DFT results

Calculations on the reaction SiClN(C(CH3)(NCH3))(CH3)* → SiN(C(CH3)(NCH3))(CH3)* + Cl* on Sc/Si-terminated ScSi(010) (axes c < a < b) with optB88-vdW//rev-vdW-DF2 (remark: the same calculation in rev-vdW-DF2 missed its lab check; no saddle was found on the path) yield an energy of the highest point on the proposed path relative to the adsorbed reactant of 0.00 eV.
With optB88-vdW//rev-vdW-DF2, we obtain for the reaction MoCp2Cl2* → MoCpCl2* + (Cp)* on Mo(110) precovered with 9.1 CO per nm² (1.75 nm² surface supercell) (remark: the same calculation in rev-vdW-DF2 missed its lab check on clean surfaces' barriers; an adsorbed state may be short-lived; the barrier may be far too high, as the path may not begin at the reactant's lowest pose; no saddle, and the path may rise further) an energy of the highest point on the proposed path relative to the adsorbed reactant of 1.25 eV.
Calculations on HCOOH* dissociation to COOH* and H* on Rh(211) with 1.7 preadsorbed methylcyclopentadienyl groups per nm² (1.78 nm² surface supercell) with RPBE//rev-vdW-DF2 (remark: the layer has a lower arrangement that the search missed; no saddle, as the path falls straight to the products) yield an energy of the highest point on the proposed path relative to the adsorbed reactant of 0.12 eV and a maximum energy along the proposed path relative to the separately adsorbed products of 1.02 eV.
With rev-vdW-DF2, we obtain for the reaction MoBr4* → MoBr3* + Br* on Si-terminated Mo3Si(110) precovered with 7.4 CH3 per nm² (1.35 nm² surface supercell) (remark: this method missed its lab check on clean surfaces' barriers; the layer has a lower arrangement that the search missed; the barrier may be far too high, as the top wasn't joined to the reactant; no saddle, as the path falls straight to the products) an energy of the highest point on the proposed path relative to the adsorbed reactant of 0.60 eV.
With optB88-vdW//rev-vdW-DF2, we obtain for the reaction NiCp(NO)* → Ni(NO)* + (Cp)* on Al-terminated NiAl(100) (remark: the same calculation in rev-vdW-DF2 missed its lab check; an adsorbate's ring lies on the surface, and has nearly left its metal; it probably has a faster way to split; no saddle, and the path may rise further) an energy of the highest point on the proposed path relative to the adsorbed reactant of 0.21 eV.
With rev-vdW-DF2, we obtain for the reaction Ti(CH3)2Cp2* → Ti(CH3)Cp2* + CH3* on Si-terminated C54-TiSi2(111) precovered with 5.5 I per nm² (1.82 nm² surface supercell) (remark: this method missed its lab check on clean surfaces' barriers; the surface itself rearranges; no saddle, and the path may rise further) an energy of the highest point on the proposed path relative to the adsorbed reactant of 0.16 eV.
Calculations on the elementary step SiH2I2* → SiH2I* + I* on the Cp-precovered (4.0 per nm²) Si-terminated CoSi2(111) surface (1.49 nm² surface supercell) with r²SCAN+rVV10//rev-vdW-DF2 (remark: the same calculation in rev-vdW-DF2 missed its lab check on clean surfaces' barriers; the layer has a lower arrangement that the search missed; a lower path may have been missed; no saddle, and the path may rise further) yield an energy of the highest point on the proposed path relative to the adsorbed reactant of 1.35 eV and a peak energy of the proposed reaction pathway with respect to the gaseous reactant of 0.77 eV.
With optB88-vdW//rev-vdW-DF2, we obtain for the reaction Al(C2H5)2Br* → Al(C2H5)Br* + C2H5* on Al-terminated D023-ZrAl3(110) (remark: the same calculation in rev-vdW-DF2 missed its lab check; no saddle, as the path falls straight to the products) an energy of the highest point on the proposed path relative to the adsorbed reactant of 0.02 eV and a peak energy of the proposed reaction pathway with respect to the gaseous reactant of -1.65 eV.
Calculations on the reaction Co(tmeda)Cl2* → CoCl2* + tmeda* on Co/Si-terminated CoSi(100) precovered with 5.1 CH3 per nm² (1.56 nm² cell, tmeda: tetramethylethylenediamine) with r²SCAN+rVV10//rev-vdW-DF2 (remark: the same calculation in rev-vdW-DF2 missed its lab check on clean surfaces' barriers; the energy of spin polarization is rev-vdW-DF2's; no saddle was found on the path; the slab's lower magnetic state isn't used; may be off by tenths of an eV, from the treatment of spin) yield an energy of the highest point on the proposed path relative to the adsorbed reactant of 0.43 eV.
Calculations on the elementary step Hf(NH2)I* → Hf(NH2)* + I* at the Hf/N-terminated (100) surface of HfN with RPBE//rev-vdW-DF2 (remark: close to its periodic image, so may depend on the cell's size; no saddle was found on the path; the top lies below the separated reactants or products) yield an energy of the highest point on the proposed path relative to the adsorbed reactant of 0.75 eV.
Calculations on the reaction Cu(CH3N(CH2)CH2CH(CH3)O)(dmap)* → Cu(dmap)* + CH3N(CH2)CH2CH(CH3)O* on Al/Cu-terminated θ-CuAl2(101) (dmap: 1-dimethylamino-2-propoxide) with RPBE//rev-vdW-DF2 (remark: the surface itself rearranges; no saddle was found on the path) yield an energy of the highest point on the proposed path relative to the adsorbed reactant of 0.03 eV.
With r²SCAN+rVV10//rev-vdW-DF2, we obtain for the dissociation of adsorbed RuCl4 into adsorbed RuCl3 and Cl on NH-precovered Ru(0001) (7.9 NH per nm²) (1.02 nm² surface supercell) (remark: the same calculation in rev-vdW-DF2 missed its lab check on clean surfaces' barriers; no saddle, and the path may rise further; may be bound too weakly, as this method favours another spin) an energy of the highest point on the proposed path relative to the adsorbed reactant of 0.20 eV and a peak energy of the proposed reaction pathway with respect to the gaseous reactant of -5.22 eV.
With rev-vdW-DF2, we obtain for the reaction Ir(C2H4)2(Cp)* → Ir(cyclo[CCHCHCHCH])(C2H4)2* + H* on Ir(111) precovered with 5.0 O per nm² (1.61 nm² surface supercell) (remark: this method missed its lab check on clean surfaces' barriers; the barrier may be too low, as DFT didn't follow the whole path; no saddle, as the path falls straight to the products) an energy of the highest point on the proposed path relative to the adsorbed reactant of 0.17 eV.
Calculations on the elementary step CH3CH(CH2)O* → CH3CHCH2* + O* at the Si/Ti-terminated (0001) surface of Ti5Si3 with r²SCAN+rVV10//rev-vdW-DF2 (remark: the same calculation in rev-vdW-DF2 missed its lab check; run without spin, with rev-vdW-DF2's change with spin added; the program warned about an electronic state; no saddle, as the path falls straight to the products) yield an energy of the highest point on the proposed path relative to the adsorbed reactant of 0.01 eV.